According to LAK on r²SCAN geometries, wurtzite CdSe (P63mc) with I on 2.78% of the Se sites (4.9×10²⁰ cm⁻³) (periodic array of neutral dopants, at the undoped r2SCAN+rVV10 lattice, no spin-orbit coupling) (remark: not checked against measurements) has a number of free electrons per dopant of 1.
According to r²SCAN+rVV10, the band of the torsion of OH bonded to Hf (one mode per cell) at the reacting site before the step Hf-O-H* + SiH(NMe2)3 → Hf-O-SiH(NMe2)2* + HNMe2 (earlier: HfCl4 binds at O-H and loses Cl as HCl, then H2O replaces the grafted group's Cl with OH, releasing HCl (three times)) on alpha-cristobalite SiO2 (101) surface carrying 4.9 × 10¹⁴ single silanols/cm² (slab model with a cell area of 1.6 nm²) (remark: not checked against measurements; less sure, as it couples to atoms that were held) has an infrared intensity (per cell, field normal to the surface) of 24 km/mol.
According to PBEsol on HSE06 geometries, the Ta–La complex (Ta_{Zr}–La_{Zr}) in monoclinic zirconium oxide (space group P21/c) (charge +1, spin 1/2, about C1 symmetry, nucleus: Zr with 7 O at 2.01 to 2.71 Å, 2.71 Å from the atom with the most spin) (remark: hardly checked against measurements for such a metal; a lower, rearranged state exists; the isotropic part lacks core polarization) has an axial ⁹¹Zr hyperfine coupling b (A∥ = a + 2b) of 0.33 MHz.
According to r²SCAN with semicore states, an O atom (bonded to 1 In and 2 Ga at 1.83 to 2.12 Å) in amorphous In-Ga mixed oxide with a molar In-to-Ga ratio of 1:5 (defect-free, melt-quenched sample 4) (remark: such values missed their lab check; a learned potential made the glass) has a quadrupole coupling C_Q of ¹⁷O of 5.24 MHz.
According to PBEsol, the band of the Mo-O stretch of OH bonded to Mo (one mode per cell) at the reacting site after the step O-MoCl4* + H2O → O-MoCl3(OH)* + HCl (earlier: MoCl5 binds at O-H and loses Cl as HCl) on hydroxylated α-Al2O3(0001), with 15.3 bridging OH per nm² (1.4 nm² cell) (remark: such values missed their lab check in r2SCAN+rVV10; the product may have lower forms; less sure, as it couples to atoms that were held) has a harmonic wavenumber of 629 cm-1.
According to optB88-vdW//rev-vdW-DF2, Mo((CH3)3CN)2(ads) → Mo((CH3)3CN)(ads) + (CH3)3CN(ads) on Mo5Si3(110), Si termination (remark: this method puts whole depositions too far uphill) has a reaction energy (each species adsorbed separately) of -0.16 eV.
According to RPBE//rev-vdW-DF2, the dissociation of adsorbed Al(CH3)2Cl into adsorbed Al(CH3)2 and Cl on CH3-precovered Al/Rh-terminated RhAl(110) (7.9 CH3/nm²) (periodic surface cell of 1.01 square nanometres) (remark: the saddle has no imaginary mode on a rigid slab; the layer rearranges into a higher form than its reference, and a lower one may exist; it binds differently on the clean surface) has an energy of the transition state less that on the clean surface, both relative to the gas of 4.17 eV.
According to PBEsol on HSE06 geometries, S on O's site next to Sr on Hf's site in monoclinic HfO2 (space group P21/c) (charge +1, spin 1/2, on the O site with 3 Hf at a mean 2.08 Å, about C1 symmetry, nucleus: Sr with 6 O at 2.25 to 2.51 Å and 1 S at 2.74 Å, part of the defect, 2.74 Å from the atom with the most spin) (remark: this charge is never the stable one) has a quadrupole coupling eQVzz/h of ⁸⁷Sr of 74.6 MHz and a net spin on the atom (in its Voronoi cell) of 0.022 electrons.
According to r²SCAN+rVV10, initially clean Rh(111) after adsorption of 8.0 I atoms per nm² (in-plane supercell area: 0.75 nm2) (remark: r2SCAN+rVV10's magnetism here may be an artefact) has a number of broken back bonds in the cell of 0.
According to RPBE//rev-vdW-DF2, the reaction MoH2Cp2* → MoH2(cyclo[CCHCHCHCH])(Cp)* + H* on Mo/Si-terminated tetragonal MoSi2(110) (remark: this method puts whole depositions too far uphill; an adsorbate's ring lies on the surface, and has nearly left its metal) has a reaction energy (each species adsorbed separately) of -0.66 eV.
According to PBE0-D3(BJ) on r²SCAN+rVV10 geometries, the reaction Ta-O + CH3OH → Ta-OCH3 + H-O of one molecule with one Ta-O bond in Ta2O5 (amorphous) (a single typical 1.84 Å bond between the attacked Ta (bound to 6 O) and the leaving O (bound to 2 Ta, bond angle 145°)) (remark: barely checked against measurements; a learned potential made the glass; other bonds change too; probably about 0.2 eV too low, to judge by coupled cluster on molecules; the search is unsure in glasses with a metal; includes the molecule's move from another atom, where it may react more easily; the attacked bond doesn't fully break; a higher saddle may lie on the way; the search may have missed a lower form) has an activation barrier (from the molecule's lowest state beside the bond) of 1.28 eV.
According to PBEsol, wurtzite AlN with Sr on 8.33% of the cation sites and Zr on 8.33% of the cation sites (stress-free, one quasi-random Al40Sr4Zr4N48 cell, lowest unconstrained path found for polarization reversal in 48 formula units) (remark: not checked against measurements) has a switching barrier of 71.0 meV per formula unit.
At the r²SCAN level, an O atom (bonded to 2 Ga and 1 Zn; 2.88 Å from the defect) at interstitial H (charge -1; as a hydroxyl; nearest metals Ga at 2.3 Å, Zn at 2.5 Å, Zn at 3.0 Å, In at 3.2 Å and Zn at 3.4 Å) in amorphous In-Ga-Zn-O (In:Ga:Zn = 1:3:2) (remark: not checked against measurements; a learned potential made the glass; metals trap two of the electrons, and in HSE06 such forms are almost never as stable as charge +1; without the cell's charged background, about 0.2 eV higher per unit of positive charge; with the core hole its sign may differ) shows an initial-state O 1s binding-energy shift (relative to its element's mean in the defect-free film) of 0.40 eV and an initial-state O 1s binding-energy shift (relative to the same atom without the defect) of -0.04 eV.
According to r²SCAN+rVV10, the etch reaction LaCl3(s) + 3 CH3SH(g) → La(SCH3)3(g) + 3 HCl(g) of solid LaCl3 (space group P63/m) has an overall reaction energy per atom removed of 6.03 eV.
According to LAK on r²SCAN geometries, AlSb (F-43m) at 6.25% C occupancy of the Sb site (1.1×10²¹ C atoms per cm³) (without spin-orbit coupling, r2SCAN+rVV10 cell size and shape kept as before doping, periodically spaced neutral dopants) (remark: not checked against measurements) has a shift of the valence band edge on doping (aligned at the host's cores) of 0.107 eV, a spectral weight kept by the valence band edge of 91 %, a share of the valence band edge on C of 1.8 %, a shift of the conduction band edge on doping (aligned at the host's cores) of 0.014 eV, a spectral weight kept by the conduction band edge of 87 % and a share of the conduction band edge on C of 4.6 %.
According to r²SCAN, Ce incorporated on the Si sublattice (Ce_{Si}) in zircon (ZrSiO4) (remark: the spin is unsure) has a unpaired electrons (charge +2) of 0.0, a unpaired electrons (charge +1) of 1, a unpaired electrons (charge 0) of 0.0, a unpaired electrons (charge -1) of 1 and a local moment on the Ce atom (charge -1, in its PAW sphere) of 0.87 μB.
According to PBEsol on r²SCAN geometries, Li incorporated on the Sc sublattice (Li_{Sc}) in AlSc (space group Pm-3m) (rich limits from the elemental reference phases or the onset of spontaneous vacancy formation, neglecting secondary compound phases) (remark: not checked against measurements) has a solution energy (Sc-rich, Li from bulk Li) of 0.53 eV and a solution energy (Al-rich, Li from bulk Li) of -0.40 eV.
According to one-shot HSE06 on r²SCAN+rVV10 orbitals and geometries, a slab model of the orthorhombic Pca21 ZrO2 (010) surface (free-standing, 6 cation layers) (c-axis polarization, clean 2×1 cell, 2 substitutional Y on Zr and 1 O vacancy per 54 Å² cell, dopants at mid-thickness) (remark: not checked against measurements; the doped film is only metastable; includes a rearrangement of a face) has a solution energy (taking up bixbyite Y2O3 and giving off monoclinic ZrO2) of -0.182 eV per Y.
At the PBEsol ΔSCF on r²SCAN+rVV10 geometries level, a C atom (bonded to H and 2 O) of intact adsorbed HCOOH on clean Cu(100) surface (θ = 0.99 nm⁻²) shows a core-level C 1s binding energy (from the Fermi level, calibrated to one measured line) of 287.52 eV.
According to PBE0-D3(BJ)/SMD//B3LYP-D4, the aqueous cleavage of the Si-O bond of SiH(SiH3)2-OH (a cluster model of silicon) by F⁻ (3 additional explicit H₂O, etchant at 1 mol L⁻¹, associative reaction path) (remark: this method missed its lab check) has a Gibbs energy of the product complex relative to the separated reactants (25 °C) of 90.1 kJ/mol.
At the ωB97X-D3(BJ) level, the reactant complex of the gas-phase protolysis ScCp2Cl + CH3OH → Sc(CH3O)Cp2 + HCl (multiplicity = 1) shows an entropy at 298 K and 1 bar relative to the separated reactants of -172.8 J/(mol K) and a total Hirshfeld charge on the first reactant's atoms of -0.18 e.
At the HISS level, an O dangling bond (backed by one Si) with F in place of the O near the interface of SiO2 on Si(110) (5.8 Å into the a-SiO2 from interface 1) (remark: one site in one model; shallow levels aren't counted) shows a stable charge across the gap of Si of 0.00 e.
According to r²SCAN+rVV10, the etch step (*F)(*O)2(*OH)GaF2 → the surface without it + GaF3(g) (GaF3 leaving; once the site has reacted with 3 HF) on pristine β-Ga2O3(010) (lateral cell size: 1.37 nm²) (remark: not checked against measurements; it's only for a move to another site; other bonds change too; the saddle may be that of another motion; the surface is metastable, as it has a lower form) has an overall barrier (largest rise from any state to a later one, desorption included) of 4.09 eV.
At the r²SCAN with HSE06 band edges level, P on Ga's site in GaAl7N8 (space group Cm) (an ordered alloy) (remark: a further charge may be stable) shows a lowest stable charge of -2 e.